compound  symmetry  functional  highest Γ-point phonon frequency of the simulation cell [cm^-1]  formation energy referenced to the Fd-3m phases of MgAl₂Se₄ and MgIn₂Se₄ [meV/atom]
magnesium aluminum indium selenide (MgAlInSe₄)  Imma  r2SCAN  316.8  14.08